At the DFT (PBEsol) level, the (10-10) surface of Sr2CdO3 (P-3m1) (9.2 Å film) shows a surface energy of 1.26 J/m².